{"formula": "PrIr4Ga", "sg": "Pmma", "xc": "r2SCAN", "shear modulus [GPa]": 88, "Young's modulus [GPa]": 231}
{"formula": "Sc5Co2Bi", "sg": "P4/mmm", "xc": "r2SCAN", "shear modulus [GPa]": 44, "Young's modulus [GPa]": 110}
{"formula": "TiIr3Al2", "sg": "P4/mmm", "xc": "r2SCAN", "shear modulus [GPa]": 123, "Young's modulus [GPa]": 318}
{"formula": "hexagonal Zr6Ge2B", "sg": "P-62m, #189", "xc": "PBEsol", "shear modulus [GPa]": 75, "Young's modulus [GPa]": 189}
{"formula": "rhombohedral Ba4N2Br", "sg": "R-3m, #166", "xc": "r2SCAN+rVV10", "shear modulus [GPa]": 6, "Young's modulus [GPa]": 17}
{"formula": "triclinic W9Re", "sg": "P-1, #2", "xc": "r2SCAN", "shear modulus [GPa]": 162, "Young's modulus [GPa]": 416}
{"formula": "tetragonal Ni8Ga4N", "sg": "P4/mmm, #123", "xc": "r2SCAN", "shear modulus [GPa]": 57, "Young's modulus [GPa]": 156}
{"formula": "orthorhombic Zr3BeB5", "sg": "Amm2, #38", "xc": "r2SCAN", "shear modulus [GPa]": 214, "Young's modulus [GPa]": 485}
{"formula": "tetragonal ZrNbGa2Al4", "sg": "P4mm, #99", "xc": "r2SCAN", "shear modulus [GPa]": 101, "Young's modulus [GPa]": 237}
{"formula": "tetragonal MnTaN", "sg": "P4/nmm, #129", "xc": "r2SCAN", "shear modulus [GPa]": 108, "Young's modulus [GPa]": 275}
{"formula": "tetragonal NaBaTiSbO6", "sg": "P4/nmm, #129", "xc": "r2SCAN", "shear modulus [GPa]": 90, "Young's modulus [GPa]": 224}
{"formula": "orthorhombic Te2SeO7", "sg": "Pmn21, #31", "xc": "r2SCAN+rVV10", "shear modulus [GPa]": 20, "Young's modulus [GPa]": 51}
{"formula": "tetragonal TiV2C", "sg": "P4/nmm, #129", "xc": "r2SCAN", "shear modulus [GPa]": 87, "Young's modulus [GPa]": 226}
{"formula": "triclinic PdHf3O8", "sg": "P1, #1", "xc": "r2SCAN", "shear modulus [GPa]": 97, "Young's modulus [GPa]": 254}
{"formula": "Ca2Bi2O7", "sg": "Fd-3m", "xc": "r2SCAN", "shear modulus [GPa]": 72, "Young's modulus [GPa]": 179}
{"formula": "WO3", "sg": "P21/c", "xc": "r2SCAN", "shear modulus [GPa]": 49, "Young's modulus [GPa]": 108}
{"formula": "monoclinic HfTa5C4", "sg": "C2/m, #12", "xc": "r2SCAN", "shear modulus [GPa]": 136, "Young's modulus [GPa]": 348}
{"formula": "trigonal TlInTeO6", "sg": "P321, #150", "xc": "r2SCAN", "shear modulus [GPa]": 53, "Young's modulus [GPa]": 141}
{"formula": "tetragonal YNi2Si2", "sg": "P4/nmm, #129", "xc": "r2SCAN", "shear modulus [GPa]": 76, "Young's modulus [GPa]": 196}
{"formula": "tetragonal Mn7Fe2Co3Ni6", "sg": "P4/mmm, #123", "xc": "r2SCAN", "shear modulus [GPa]": 96, "Young's modulus [GPa]": 240}
{"formula": "orthorhombic Nb2IrBe2", "sg": "Immm, #71", "xc": "PBEsol", "shear modulus [GPa]": 102, "Young's modulus [GPa]": 264}
{"formula": "tetragonal MnFe4CoRh2", "sg": "P4/mmm, #123", "xc": "r2SCAN", "shear modulus [GPa]": 101, "Young's modulus [GPa]": 256}
{"formula": "orthorhombic NbMo2BC", "sg": "Cmcm, #63", "xc": "r2SCAN", "shear modulus [GPa]": 160, "Young's modulus [GPa]": 407}
{"formula": "AuCu3-type ThIn3", "xc": "r2SCAN", "shear modulus [GPa]": 36, "Young's modulus [GPa]": 92}
{"formula": "Mn3Fe3Co2Ni4", "sg": "P4/mmm", "xc": "r2SCAN", "shear modulus [GPa]": 83, "Young's modulus [GPa]": 213}
{"formula": "CdZn4Si2O8(O2)", "sg": "C2221", "xc": "r2SCAN", "shear modulus [GPa]": 29, "Young's modulus [GPa]": 80}
{"formula": "tetragonal LaPtBeO", "sg": "P4/nmm, #129", "xc": "PBEsol", "shear modulus [GPa]": 40, "Young's modulus [GPa]": 105}
{"formula": "orthorhombic ZrSi3", "sg": "Cmcm, #63", "xc": "r2SCAN", "shear modulus [GPa]": 92, "Young's modulus [GPa]": 222}
{"formula": "monoclinic Zr9O10", "sg": "C2, #5", "xc": "r2SCAN", "shear modulus [GPa]": 127, "Young's modulus [GPa]": 316}
{"formula": "hexagonal Ni4Zn3Al6Si", "sg": "P63/mmc, #194", "xc": "r2SCAN", "shear modulus [GPa]": 54, "Young's modulus [GPa]": 143}
{"formula": "trigonal Sc2Ti5B8C3", "sg": "P3m1, #156", "xc": "r2SCAN", "shear modulus [GPa]": 213, "Young's modulus [GPa]": 488}
{"formula": "Zn2MnO3", "sg": "Cmc21", "xc": "r2SCAN", "shear modulus [GPa]": 34, "Young's modulus [GPa]": 93}